DFT results

| compound | case | method | remark | result |
|---|---|---|---|---|
| F⁻-induced Ti–O bond scission in the TiO2 model cluster TiF3-OTi(OH)3 in water | 3 additional explicit H₂O, etchant at 1 mol L⁻¹, path starting with binding of the new group at the metal center | ωB97M-V/SMD//B3LYP-D4 | this method missed its lab check; includes the metal's uptake of water; the metal may hold too few waters; forms with a further bridge, which can be much lower, were left out | relative Gibbs energy of the pre-reactive complex (25 °C, separated reactants as zero) -28.3 kJ/mol; free energy of TS1 (Ti–F formation with H transfer) relative to the isolated reactants at 25 °C 0.6 kJ/mol; Gibbs free energy at 25 °C of intermediate Int1 (after the metal binds a new ligand other than water, before bond cleavage) referenced to the infinitely separated reactants -65.2 kJ/mol; ΔG(separated reactants → TS2) at 25 °C with 3 H transfers in TS2 -14.1 kJ/mol; Gibbs free energy change at 25 °C from the separated reactants to the second intermediate, with the bond intact and a new non-water ligand on the metal center -46.7 kJ/mol; Gibbs free energy of TS3 (Ti-O bond cleavage) relative to the separated reactants at 25 °C -21.0 kJ/mol |
| the aqueous cleavage of the In-N bond of InCl2(H2O)-NH2 (a cluster model of InN) by OH⁻ | 3 further explicit waters, etchant at 1 mol/L, hydrolysis | LC-ωPBE-D3(BJ)/SMD//B3LYP-D4 | this method missed its lab check; includes the metal's uptake of water; the metal may hold too few waters | relative Gibbs energy of the pre-reactive complex (25 °C, separated reactants as zero) -34.9 kJ/mol; ΔGTS relative to the free reactants for In–N bond scission at 25 °C 7.4 kJ/mol; Gibbs free energy change from the separated reactants to the product complex at 25 °C 1.4 kJ/mol |
| hydrolysis of the Ge–Si bond in the SiGe cluster model Ge(SiH3)F2-SiH3 by H2O in aqueous solution | in neat water with 3 additional explicit waters, direct route without adduct formation | LC-ωPBE-D3(BJ)/SMD//B3LYP-D4 | this method missed its lab check | relative Gibbs energy of the pre-reactive complex (25 °C, separated reactants as zero) 13.3 kJ/mol; Gibbs free energy of the first transition state (Ge–O formation, Ge–Si cleavage and H transfer) relative to the separated reactants at 25 °C 170.6 kJ/mol; relative free energy of the post-cleavage intermediate carrying a new group on its center (25 °C, sum of isolated reactants set to zero) 165.5 kJ/mol; ΔG(separated reactants → TS2) at 25 °C with 2 H transfers in TS2 167.0 kJ/mol; Gibbs free energy change from the separated reactants to the product complex at 25 °C -6.8 kJ/mol |
| the aqueous cleavage of the Si-N bond of Si(NH2)3-N(SiH3)2 (a cluster model of silicon nitride) by H3PO4 | 3 further explicit waters, etchant at 1 mol/L, associative path | PBE0-D3(BJ)/SMD//B3LYP-D4 | this method missed its lab check | relative Gibbs energy of the pre-reactive complex (25 °C, separated reactants as zero) -13.9 kJ/mol; free energy of the Si–O bond-forming transition state TS1 relative to the isolated reactants at 25 °C 6.0 kJ/mol; relative free energy ΔG of the adduct IM1 at 25 °C (separated reactants taken as zero) -26.0 kJ/mol; ΔG(separated reactants → TS2) at 25 °C with 2 H transfers in TS2 -18.8 kJ/mol; relative Gibbs energy of the adduct INT2 (25 °C, separated reactants as zero) -73.5 kJ/mol; TS3 Gibbs energy vs. free reactants (2 H transfers, 25 °C) -40.6 kJ/mol |
| aqueous cleavage of the Si-N bond of Si(NH2)2F-NHSiH3 (a cluster model of silicon nitride) by NH2OH (by its O) | 3 added explicit waters, c(etchant) = 1 mol/L, along the associative path | PBE0-D3(BJ)/SMD//B3LYP-D4 | this method missed its lab check | relative Gibbs energy of the pre-reactive complex (25 °C, separated reactants as zero) 18.9 kJ/mol; free energy of the Si–O bond-forming transition state TS1 relative to the isolated reactants at 25 °C 41.5 kJ/mol; relative free energy ΔG of the adduct IM1 at 25 °C (separated reactants taken as zero) 28.5 kJ/mol; relative Gibbs energy of TS2 (hydrogen transfer, 25 °C, separated reactants as zero) 26.6 kJ/mol; relative Gibbs energy of the adduct INT2 (25 °C, separated reactants as zero) 24.7 kJ/mol; Gibbs free energy of the third intermediate (adduct) relative to the separated reactants at 25 °C -21.7 kJ/mol |
| Zn-O bond-breaking reaction between NH3 and Zn(OH)(H2O)2-OZn(OH)(H2O)2 in water (model cluster for oxides of In, Ga, Zn or Sn, including IGZO and ITO) | 3 additional explicit H₂O, etchant at 1 mol L⁻¹, path starting with binding of the new group at the metal center | LC-ωPBE-D3(BJ)/SMD//B3LYP-D4 | this method missed its lab check; includes the metal's uptake of water; the metal may hold too few waters; forms with a further bridge, which can be much lower, were left out | relative Gibbs energy of the pre-reactive complex (25 °C, separated reactants as zero) -1.0 kJ/mol; free energy of the Zn–N bond-forming transition state TS1 relative to the isolated reactants at 25 °C 22.8 kJ/mol; relative free energy of the pre-cleavage intermediate carrying a new non-aqua ligand on the metal (25 °C, sum of isolated reactants set to zero) -32.7 kJ/mol; free energy of the second transition state (Zn–O bond breaking) relative to the isolated reactants at 25 °C 5.2 kJ/mol; Gibbs free energy change from the separated reactants to the product complex at 25 °C -21.6 kJ/mol |
| the aqueous oxidation of the In-N bond of InCl2(H2O)-NH2 (a cluster model of InN) by H2O2 | 3 further explicit waters, etchant at 1 mol/L, multistep oxidation | LC-ωPBE-D3(BJ)/SMD//B3LYP-D4 | this method missed its lab check; includes the metal's uptake of water; the metal may hold too few waters | relative Gibbs energy of the pre-reactive complex (25 °C, separated reactants as zero) 6.5 kJ/mol; relative free energy of the pre-cleavage intermediate carrying a new non-aqua ligand on the metal (25 °C, sum of isolated reactants set to zero) -0.5 kJ/mol; Gibbs energy of the second transition state relative to the separated reactants (In-O forms, N-O forms, In-N breaks and O-O breaks, 25 °C) 163.8 kJ/mol; Gibbs free energy change from the separated reactants to the product complex at 25 °C -82.0 kJ/mol |
| H3O⁺-assisted hydrolysis of Si(OH)3–NHCH3 (a cluster mimicking SiCN) at the Si–N bond in water | 3 added explicit waters, c(etchant) = 1 mol/L, along the associative path | r2SCAN-D4/SMD//B3LYP-D4 | this method missed its lab check | relative Gibbs energy of the pre-reactive complex (25 °C, separated reactants as zero) -24.6 kJ/mol; free energy of the Si–O bond-forming transition state TS1 relative to the isolated reactants at 25 °C -11.2 kJ/mol; relative Gibbs energy of the intermediate adduct (25 °C, separated reactants taken as zero) -22.4 kJ/mol; ΔG(separated reactants → TS2) for Si–N bond cleavage with transfer of hydrogen at 25 °C 6.4 kJ/mol; Gibbs free energy change from the separated reactants to the product complex at 25 °C -90.6 kJ/mol |
| Si–N bond scission by NH4⁺/HF2⁻ in water for the Si(NH2)2F-NHSiH3 cluster model of silicon nitride | associative mechanism, 3 additional explicit waters, preformed etchant complex at 1 mol/L | ωB97M-V/SMD//B3LYP-D4 | this method missed its lab check | relative Gibbs energy of the pre-reactive complex (25 °C, separated reactants as zero) 27.2 kJ/mol; free energy of the Si–F bond-forming transition state TS1 relative to the isolated reactants at 25 °C 37.8 kJ/mol; relative free energy ΔG of the adduct IM1 at 25 °C (separated reactants taken as zero) -23.8 kJ/mol; relative Gibbs energy of TS2 (hydrogen transfer, 25 °C, separated reactants as zero) -8.9 kJ/mol; relative Gibbs energy of the adduct INT2 (25 °C, separated reactants as zero) -20.4 kJ/mol; Gibbs free energy of TS3 (Si-F bond formation) relative to the separated reactants at 25 °C -13.9 kJ/mol |
| the aqueous cleavage of the Hf-O bond of HfF3-OSi(OH)3 (a cluster model of a silicate of Hf) by H2O2 (keeping its O-O bond) | 3 further explicit waters, etchant at 1 mol/L, a path on which the metal first binds the new group | LC-ωPBE-D3(BJ)/SMD//B3LYP-D4 | this method missed its lab check; includes the metal's uptake of water; the metal may hold too few waters; forms with a further bridge, which can be much lower, were left out | relative Gibbs energy of the pre-reactive complex (25 °C, separated reactants as zero) -74.8 kJ/mol; free energy of the Hf–O bond-forming transition state TS1 relative to the isolated reactants at 25 °C -44.5 kJ/mol; Gibbs free energy at 25 °C of intermediate Int1 (after the metal binds a new ligand other than water, before bond cleavage) referenced to the infinitely separated reactants -62.0 kJ/mol; ΔG(separated reactants → TS2) at 25 °C with 2 H transfers in TS2 -24.7 kJ/mol; Gibbs free energy change at 25 °C from the separated reactants to the second intermediate, with the bond intact and a new non-water ligand on the metal center -52.7 kJ/mol; Gibbs free energy of TS3 (Hf-O bond cleavage) relative to the separated reactants at 25 °C -8.9 kJ/mol |
| the aqueous cleavage of the Si-O bond of Si(OH)3-OSiH3 (a cluster model of SiO2) by HF with HCl | 3 further explicit waters, etchant at 1 mol/L, its parts already together, associative path | ωB97M-V/C-PCM//B3LYP-D4 | this method missed its lab check | relative Gibbs energy of the pre-reactive complex (25 °C, separated reactants as zero) 12.1 kJ/mol; free energy of TS1 (Si–F formation with H transfer) relative to the isolated reactants at 25 °C 63.8 kJ/mol; relative free energy ΔG of the adduct IM1 at 25 °C (separated reactants taken as zero) 37.5 kJ/mol; relative Gibbs energy of TS2 (hydrogen transfer, 25 °C, separated reactants as zero) 44.7 kJ/mol; relative Gibbs energy of the adduct INT2 (25 °C, separated reactants as zero) 28.5 kJ/mol; Gibbs free energy change from the separated reactants to the product complex at 25 °C 5.2 kJ/mol |
| the aqueous oxidation of the Ga-Sb bond of Ga(OH)2(H2O)-SbH2 (a cluster model of GaSb) by Br2 | 3 further explicit waters, etchant at 1 mol/L | r2SCAN-D4/SMD//B3LYP-D4 | this method missed its lab check; includes the metal's uptake of water; the metal may hold too few waters | relative Gibbs energy of the pre-reactive complex (25 °C, separated reactants as zero) -19.3 kJ/mol; Gibbs free energy change from the separated reactants to the product complex at 25 °C -272.1 kJ/mol |